crystal; symmetry; method; magnetic moment [μB/atom]
monoclinic SrBe(PO4)(OH); No. 14; hybrid DFT (HSE06); 0.00